DFT results

Ga5IrTi (#123) was studied in PBEsol, where its formation energy equals -0.40 eV/atom.
Within r2SCAN, SnHgCl6 (#148) is found to have a formation energy of -0.95 eV/atom.
Within r²SCAN+rVV10, Ir2VTa (#119) (remark: doubtful: it includes the strain energy of another functional's geometry) is found to have a formation energy of -0.54 eV/atom.
Within HSE06, Ga7Sb5As2 (#160) is found to have a formation energy of -0.28 eV/atom.
AgLi3Ge2O6 (#4) was studied in PBEsol, where its formation energy equals -1.64 eV/atom.
CdHg2Mn2O5 (R3m) was studied in r2SCAN, where its formation energy equals -1.06 eV/atom.
Within OFR2, Ag3BiSe4 (P-43m) is found to have a formation energy of -0.07 eV/atom.
Al8Pt3Ni (#221) was studied in MACE-MPA-0 (machine-learned potential), where its formation energy equals -0.78 eV/atom.